First-principles data

We ran LAK ΔSCF on r2SCAN geometries on a random atom in low-density amorphous structure of InGaZnO4 at 4.75 grams per cubic centimetre (no defects) (remark: not checked against measurements; a learned potential made the glass) and found that its highest In 3d core-level shift among 16 sites, relative to the mean In 3d binding energy of the defect-free film is 0.40 eV, its 1-sigma scatter of the indium 3d core-electron binding energy shift (ΔCEBE) across 16 sites is 0.26 eV, its mean O 1s binding energy of 64 sites minus that of all O atoms in the defect-free film is -0.04 eV, its lowest O 1s core-level shift among 64 sites, relative to the mean O 1s binding energy of the defect-free film is -0.91 eV, its highest O 1s core-level shift among 64 sites, relative to the mean O 1s binding energy of the defect-free film is 0.84 eV and its 1-sigma scatter of the oxygen 1s core-electron binding energy shift (ΔCEBE) across 64 sites is 0.37 eV.